First-principles data

## tetragonal (P42/nmc) ZrO2 with Ga on 6.25% of the cation sites and compensating vacancies on 1.56% of the O sites, clamped to the polar phase's (001) plane at 0% biaxial strain, in its own lowest orientation, one quasi-random Zr30Ga2O63 cell
DFT (LDA) results
remark: not checked against measurements
mean optical permittivity: 5.45

## tetragonal polymorph of Hf0.5Zr0.5O2 (P42/nmc) with silicon replacing 6.25% of the host cations, clamped to the polar phase's (001) plane at -3% biaxial strain, in its own lowest orientation, one quasi-random Hf15Zr15Si2O64 cell
DFT-PBEsol results
remark: not checked against measurements; the tetragonal cell is distorted, and is tetragonal only on average
mean optical permittivity: 5.18

## polar o-Hf0.5Zr0.5O2 with 6.25% of the cations replaced by Cd and 3.12% of the O sites left vacant as compensation, stress-free, one quasi-random Hf15Zr15Cd2O62 cell
DFT (LDA) results
remark: not checked against measurements
mean optical permittivity: 5.28

## Pca21-phase ZrO2 doped with 12.5% Gd and 6.25% Ti (cation-site basis) and containing 3.12% compensating O vacancies (O-site basis), stress-free, one quasi-random Zr26Gd4Ti2O62 cell
DFT-HSE06 results
remark: not checked against measurements; the polar phase is strongly distorted
mean optical permittivity: 4.62

## Y-doped tetragonal (P42/nmc) Hf0.5Zr0.5O2 with Y on 6.25% of cation sites and compensating vacancies on 1.56% of O sites, clamped to the polar phase's (111) plane at 0% biaxial strain, in its own lowest orientation, one quasi-random Hf15Zr15Y2O63 cell
DFT (LDA) results
remark: not checked against measurements
mean optical permittivity: 5.33

## Sc-doped tetragonal (P42/nmc) HfO2 with Sc on 6.25% of cation sites and compensating vacancies on 1.56% of O sites, clamped to the polar phase's (001) plane at -2% biaxial strain, in its own lowest orientation, one quasi-random Hf30Sc2O63 cell
DFT (LDA) results
remark: not checked against measurements
mean optical permittivity: 5.22

## polar orthorhombic (Pca21) Hf0.5Zr0.5O2 with Gd on 12.5% of the cation sites, Ge on 6.25% of the cation sites and compensating vacancies on 3.12% of the O sites, stress-free, one quasi-random Hf13Zr13Gd4Ge2O62 cell
DFT-HSE06 results
remark: not checked against measurements
mean optical permittivity: 4.38

## tetragonal polymorph of Hf0.5Zr0.5O2 (P42/nmc) with 12.5% of its cation sites taken by La and 12.5% by Nb, stress-free, one quasi-random Hf12Zr12La4Nb4O64 cell
DFT-HSE06 results
remark: not checked against measurements; the tetragonal cell is distorted, and is tetragonal only on average
mean optical permittivity: 4.60

## tetragonal (P42/nmc) HfO2 co-doped with Al on 12.5% and Si on 6.25% of the cation sites, with compensating vacancies on 3.12% of the O sites, stress-free, one quasi-random Hf26Al4Si2O62 cell
DFT-HSE06 results
remark: not checked against measurements; the tetragonal cell is distorted, and is tetragonal only on average
mean optical permittivity: 4.12

## polar o-ZrO2 with 6.25% of the cations replaced by Ni and 3.12% of the O sites left vacant as compensation, stress-free, one quasi-random Zr30Ni2O62 cell
DFT-HSE06 results
remark: not checked against measurements
mean optical permittivity: 4.60

## polar orthorhombic (Pca21) ZrO2 with Sr on 6.25% of the cation sites and Mo on 6.25% of the cation sites, stress-free, one quasi-random Zr28Sr2Mo2O64 cell
DFT (LDA) results
remark: not checked against measurements
mean optical permittivity: 5.70

## Sr-doped tetragonal (P42/nmc) Hf0.5Zr0.5O2 with Sr on 3.12% of cation sites and compensating vacancies on 1.56% of O sites, clamped to the polar phase's (111) plane at -3% biaxial strain, in its own lowest orientation, one quasi-random Zr16Hf15SrO63 cell
DFT (LDA) results
remark: not checked against measurements; the tetragonal cell is distorted, and is tetragonal only on average
mean optical permittivity: 5.18

## polar orthorhombic (Pca21) Hf0.5Zr0.5O2 with Ti on 9.38% of the cation sites, stress-free, one quasi-random Zr15Hf14Ti3O64 cell
DFT-r2SCAN results
remark: not checked against measurements
mean optical permittivity: 5.02

## monoclinic (P21/c) ZrO2 with N on 3.12% of the anion sites and H on 3.12% of the anion sites, stress-free, Zr32O60N2H2 cell
DFT-PBEsol results
remark: not checked against measurements
mean optical permittivity: 5.44

## monoclinic (P21/c) ZrO2 with Sc on 6.25% of the cation sites and V on 6.25% of the cation sites, stress-free, one quasi-random Zr28Sc2V2O64 cell
DFT-r2SCAN results
remark: not checked against measurements
mean optical permittivity: 5.01

## polar o-ZrO2 with 3.12% of the cations replaced by Mn and 1.56% of the O sites left vacant as compensation, stress-free, one quasi-random Zr31MnO63 cell
DFT-PBEsol results
remark: not checked against measurements
mean optical permittivity: 5.53